DFT results

[transition-state theory on r²SCAN+rVV10] clean (0001) facet of Ru, Co(CO)3(NO) adsorbed on a full inhibitor layer of (dimethylamino)trimethylsilane (bound by SiMe3(NMe2) → SiC5H14N* + ½ H2; 1.9 per nm²), less one molecule per cell,, 1.57 nm² cell, gas at 10 Pa (remark: not checked against measurements; with estimated vibrations): log₁₀ of the equilibrium fractional surface coverage of the undissociated molecule at 250 °C, reactions excluded = 0.0
[transition-state theory on ωB97M-V//r²SCAN+rVV10] methylated a-SiO2 slab modeling SiOCH, bearing 2.8 Si-CH3 groups and 1.4 OH groups per nm², bis(ethylcyclopentadienyl)ruthenium adsorbed on a full inhibitor layer of (3-aminopropyl)triethoxysilane (bound by APTES + H* → SiC7H18NO2* + C2H6O; 0.7 per nm²), 1.45 nm² cell, gas at 10 Pa (remark: not checked against measurements; one patch of a glass that a learned potential made; the slab may have a lower form; with estimated vibrations): log₁₀ of the equilibrium fractional surface coverage of the undissociated molecule at 250 °C, reactions excluded = -6.1
[transition-state theory on r²SCAN+rVV10] bare TiN(100) surface, MoCl5 adsorbed on a full inhibitor layer of iodoethane (bound by EtI → C2H5* + I*; 1.7 per nm²), 1.78 nm² cell, gas at 10 Pa (remark: not checked against measurements; its electronic state is in doubt; the inhibitors move aside, over an unknown barrier; with estimated vibrations): log₁₀ of the equilibrium fractional surface coverage of the undissociated molecule at 400 °C, reactions excluded = 0.0
[transition-state theory on optB88-vdW//r²SCAN+rVV10] clean (110) facet of W, bis(ethylbenzene)molybdenum adsorbed on a full inhibitor layer of aniline (bound by aniline → C6H6N* + ½ H2; 2.7 per nm²), 1.48 nm² cell, gas at 10 Pa (remark: not checked against measurements; a structure isn't fully relaxed; with estimated vibrations): log₁₀ of the equilibrium fractional surface coverage of the undissociated molecule at 250 °C, reactions excluded = -4.2
[transition-state theory on rev-vdW-DF2//r²SCAN+rVV10] clean (111) facet of Cu, RuO4 adsorbed on a full inhibitor layer of thiophene (bound by thiophene → C4H3S* + ½ H2; 4.7 per nm²), less one molecule per cell,, 1.48 nm² cell, gas at 10 Pa (remark: not checked against measurements; with estimated vibrations): log₁₀ of the equilibrium fractional surface coverage of the undissociated molecule at 250 °C, reactions excluded = 0.0
[transition-state theory on ωB97M-V//r²SCAN+rVV10] hydroxylated m-HfO2(-111) (2.3 terminal OH/nm², 2.3 bridging OH/nm²), bis(ethylcyclopentadienyl)ruthenium adsorbed on a full inhibitor layer of aniline (bound by aniline + OH* → C6H6N* + H2O; 4.6 per nm²), 1.31 nm² cell, gas at 10 Pa (remark: not checked against measurements; with estimated vibrations): log₁₀ of the equilibrium fractional surface coverage of the undissociated molecule at 250 °C, reactions excluded = -8.1
[transition-state theory on ωB97M-V//r²SCAN+rVV10] MoOCl4-reacted amorphous WO3 (4.1 OH/nm², tungsten native-oxide model), i.e. after O-H* + MoOCl4 → O-MoOCl3* + HCl, H2 adsorbed, 1.46 nm² cell, gas at 10 Pa (remark: not checked against measurements; one patch of a glass that a learned potential made; the precursor's own reaction is doubtful; the reference surface relaxed to a lower form): log₁₀ of the equilibrium fractional surface coverage of the undissociated molecule at 250 °C, reactions excluded = -7.4